| Crystal | Functional | Work of separation [J/m²] | Shortest distance across [Å] | Interface dipole [eV] |
|---|---|---|---|---|
| Pm-3m BaZrO3(110)/Ia-3d Gd3Ga5O12(110) | r2SCAN+rVV10 | 1.99 | 1.83 | 0.62 |